DFT results

Crystal; Space group; Case; Functional; Electron affinity χ [eV]
Ba₂PtPd; No. 11; (010) slab, 6.9 Å film; LDA; 2.21
Li₂MgZnN₂; No. 160; (112̄0) slab, 8.7 Å film; SCAN+rVV10; 2.79